[r²SCAN+rVV10] freestanding ZrO2 membrane with (001) faces and 6 cation layers, derived from the tetragonal P42/nmc polymorph, hkl relative to a 3.6 Å × 3.6 Å × 5.2 Å cell, unpassivated (remark: not checked against measurements): surface stress along the 5.08 Å cell edge (tensile positive) = 1.94 N/m, surface stress τ transverse to the 5.08 Å unit-cell edge (τ > 0 tensile) = 1.94 N/m, surface shear stress magnitude along the 5.08 Å cell vector = 5.87 N/m